Computed values

Within harmonic transition-state theory on RPBE//rev-vdW-DF2, the reaction Al(MeCp)(CH3)* → Al(MeCp)* + CH3* on Al-terminated D023-ZrAl3(110) is found to have a decadic logarithm of the forward rate coefficient in s⁻¹ at 200 °C of 10.9, a decadic logarithm of the forward rate coefficient in s⁻¹ at 300 °C of 11.1, a decadic logarithm of the forward rate coefficient in s⁻¹ at 400 °C of 11.3 and a log10 of the reverse rate constant in s⁻¹ at 300 °C, per site at unit coverages of 7.9. the gas-phase ligand exchange TaF5 + SiCl(CH3)3 → TaClF4 + SiF(CH3)3 was studied in ωB97X-D3(BJ), where its activation entropy at 298 K and 1 bar relative to the separated reactants on the singlet surface equals -170.7 J/(mol K) and its zero-point energy of the singlet transition state relative to the separated reactants equals 3.4 kJ/mol. Within r²SCAN, substitutional Mg on the Mo site at the (112)[11̄0] symmetric tilt grain boundary of C11b MoSi₂ (with 1.22 solute atoms per square nanometre) (remark: not checked against measurements) is found to have a most-stable-site segregation energy, bulk MoSi₂ same-site reference, negative when bound of -1.19 eV. Within TASK, interstitial O near the interface of amorphous HfO2 on amorphous In2O3 (0.3 Å into the amorphous HfO2 from interface 2, bonded to 1 Hf + 2 O at charge +2, bonded to 3 Hf at charge -2) (remark: one site in one model; includes a wider rearrangement of the stack; not converged with the cell's size; its depth differs with its charge; the same calculation in HSE06 missed its lab check) is found to have an effective correlation energy U_eff at charge state -1 of -0.46 eV. Within RPBE//rev-vdW-DF2, the reaction Sc(N(CH3)2)3* → Sc(CH3NCH2)(N(CH3)2)2* + H* on Al/Sc-terminated Al3Sc(111) precovered with 3.4 CH3CH(CH2)CH3 per nm² (2.03 nm² surface supercell) (remark: it binds differently on the clean surface) is found to have an ETS(covered) − ETS(clean), both relative to the gas phase of 4.58 eV. Within LDA, polar orthorhombic (Pca21) HfO2 with Ho on 6.25% of the cation sites and compensating vacancies on 1.56% of the O sites (stress-free, one quasi-random Hf30Ho2O63 cell, uniform polarization reversal with oxygen crossing the cation planes, through Pbcm) (remark: the same calculation in r2SCAN+rVV10 missed its lab check; real films switch at far lower fields) is found to have a theoretical intrinsic coercivity from the steepest slope of the polarization-reversal path, forward of 19.6 MV/cm and an intrinsic switching field from the maximum slope of the energy path, backward of 18.7 MV/cm. Within r²SCAN, molecular O₂ at an interstitial site in a-InGaZnO₄ with a reduced density of 4.75 g/cm³ (remark: a learned potential made the glass; not checked against measurements, and a related check on crystals missed) is found to have a standard deviation of the (0/-2) charge transition level across sites adjacent to voids of 0.15 eV, a standard deviation of the (0/-1) charge transition level across sites adjacent to voids of 0.18 eV and a standard deviation of the (-1/-2) charge transition level across sites adjacent to voids of 0.20 eV. Within ωB97M-V/C-PCM//B3LYP-D4, Si-H oxidation in SiH₃-H by H₂O₂ with F⁻ in water (stepwise oxidation by 1 molar preassociated etchant with 3 added explicit waters) (remark: this method missed its lab check; the change with temperature is unreliable) is found to have a log₁₀(k_TST/s⁻¹) per bond (80 °C, [preassociated etchant] = 1 M) of -5.7.